Simulation summary

Task: estimate the PET-OMat-S (machine-learned potential) result for ordered In0.4Ga0.6Sb (space group Imm2, no. 44) (remark: without LO-TO splitting).
Answer: top zone-centre optical mode 201 cm⁻¹

Q: What does HSEsol give for CdZr2 (space group I4/mmm, no. 139)?
A: The lowest zone-center optical phonon frequency (negative if imaginary) is 101.0 cm⁻¹.

Q: What does TM give for CaNi3Sc2 (space group P4/mmm, no. 123)?
A: The E_f is -0.25 eV atom⁻¹.

Task: estimate the PBEsol result for O4RhScZn (space group Imma, no. 74) ((100) biaxial strain, ε = +1.5%).
Answer: energy difference ΔE with respect to the unstrained lattice 3.816 meV per atom and average of the two in-plane principal stresses (tension taken as positive) 3.638 GPa

Q: What does SevenNet-l3i5 (machine-learned potential) give for Ba2O6SnTi (space group Amm2, no. 38)?
A: The volume is 14.1 Å³/atom.

Q: What does PBEsol+U give for BaBiO6V (space group P312, no. 149) (remark: doubtful)?
A: The orientationally averaged effective hole mass (harmonic average) is 2.128 m_e.

Task: estimate the PBE0 result for Mg2KGaS4 (space group I-42m).
Answer: theoretical bandgap energy 4.50 eV

Q: What does r2SCAN+D3(BJ) give for SiBr2Cl (space group C2/m) (at 0.5 GPa) (remark: without LO-TO splitting)?
A: The top zone-centre optical mode is 593 cm⁻¹.

Task: estimate the rVV10 result for In2Ga4Te3SSe2 (space group Cm).
Answer: modulus of rigidity (Hill average) 12.79 GPa, VRH Young's modulus 32.64 GPa, highest zone-center phonon frequency of the computed cell 270.9 cm⁻¹, mixing enthalpy with respect to Cm InGa2Te2Se and Cm InGa2S2Se 13.34 meV per atom, VRH Poisson's ratio 0.276 and orientationally averaged effective hole mass (harmonic average) 0.536 m_e

Q: What does PBEsol+DMFT give for AgNi (space group Pm-3m)?
A: The maximum long-time d-shell magnetic moment in the paramagnetic phase is 0.437 μB, the maximum equal-time d-shell moment is 1.002 μB and the quasiparticle mass enhancement is 3.195.

Task: estimate the MACE-MPA-0 (machine-learned potential) result for Mg3Se3TeZn (space group Cm, no. 8).
Answer: modulus of rigidity (Hill average) 17.27 GPa, VRH Young's modulus 45.86 GPa, highest zone-center phonon frequency of the computed cell 279.7 cm⁻¹, mixing enthalpy with respect to Cm Zn4Se3Te and Cm Mg4Se3Te 8.784 meV per atom, VRH Poisson's ratio 0.328 and longitudinal wave velocity of the polycrystalline aggregate 4.255 km s⁻¹

Q: What does PBEsol give for AlLaO8Ta2 (space group P2/m, no. 10)?
A: The transverse acoustic velocity v_T in polycrystalline form is 3.245 km s⁻¹ and the elastic Debye temperature θ_D is 468.8 K.